[HSE06 (relaxed in HSE06)] interstitial H in a non-crystalline In-Ga-Zn mixed oxide (In:Ga:Zn = 4:1:1 by moles of metal) (remark: a learned potential made the glass; the activation energy is too high, to judge by measurements): sample-to-sample standard deviation of the long-range migration barrier out of the deepest site, charge state +1 = 0.20 eV
[HSE06] interstitial hydrogen in amorphous InGaZnO₄ quenched at 270 K/ps (remark: a learned potential made the glass; the activation energy is too high, to judge by measurements): sample-to-sample standard deviation of the long-range migration barrier out of the deepest site, charge state +1 = 0.15 eV
[HISS] interstitial H in amorphous In-Ga oxide (In:Ga = 1:1) (remark: a learned potential made the glass; the activation energy is too high, to judge by measurements): sample-to-sample standard deviation of the long-range migration barrier out of the deepest site, charge state +1 = 0.15 eV
[DD-PBE0] missing oxygen atom in amorphous In-Zn oxide with an In-to-Zn atomic ratio of 1:3 (remark: a learned potential made the glass; not checked against measurements): sample-to-sample standard deviation of the long-range migration barrier out of the deepest site, charge state +2 = 0.23 eV